First-principles data

amorphous In-Zn-O with In:Zn = 1:1, O atom (bonded to 3 In and 1 Zn; 3.18 Å from the defect) at an O vacancy holding one H (charge +1; as H on metal; the missing O was bonded to 3 In and 1 Zn; nearest metals Zn at 1.9 Å, In at 2.2 Å, In at 2.6 Å, In at 2.7 Å and Zn at 2.7 Å)
functional: LAK on r2SCAN geometries
remark: such values missed their lab check; a learned potential made the glass; the sign means little, as η is near 1
¹⁷O quadrupole coupling C_Q (eQV_zz/h): 1.87 MHz

a-InGaZnO (In:Ga:Zn = 3:1:2), O atom (bonded to 2 In, 1 Ga and 1 Zn at 1.87 to 2.45 Å), quenched sample no. 7, free of defects
functional: HSE06 on r2SCAN geometries
remark: such values missed their lab check; a learned potential made the glass
¹⁷O quadrupole coupling C_Q (eQV_zz/h): -3.04 MHz